When one indium atom on free-standing graphene with a six-atom hole (one ring) whose 6 rim atoms are replaced by oxygen is calculated with rev-vdW-DF2 on r2SCAN+rVV10 geometries (remark: not checked against measurements; leaving the opening costs more), the energy barrier for passing through the monolayer from the landing site is 0.01 eV.

When one Re atom on free-standing pristine monolayer 1T-HfSe2 is calculated with HSE06+rVV10 on r2SCAN+rVV10 geometries (remark: not checked against measurements), the energy barrier for passing through the monolayer from the landing site is 1.40 eV.

We ran r2SCAN+rVV10 on single tin adatom on suspended monolayer PtSe₂ (1T polytype) without defects (remark: not checked against measurements; a trap on the path costs more to leave) and found that its energy barrier for passing through the monolayer from the landing site is 1.55 eV.

When one Ru atom on free-standing pristine monolayer h-BN is calculated with r2SCAN+rVV10 (remark: not checked against measurements; the top is a crossing of two electronic states), the energy barrier for passing through the monolayer from the landing site is 5.51 eV.